With r²SCAN+D4, we obtain for zincblende GaSb an average volume per atom of 28 Å³/atom.